compound & space group & system & method & result \\
\hline
NbP & P6_3/mmc & - & r²SCAN & density of states within about 0.2 eV of the Fermi level 0.644 states/eV per atom; mean Fermi velocity 3.721 10⁵ m/s \\
Ti2NbMoN4 & P3m1 & +1% uniaxial strain along [1-100], other dimensions held & PW91 & density of states within about 0.2 eV of the Fermi level 0.662 states/eV per atom \\